First-principles data

hybrid DFT (HSE06) gives a MgPdAuZn(110) slab [F-43m] (8.8 Å thick film) a computed E_gap of 0.0 eV.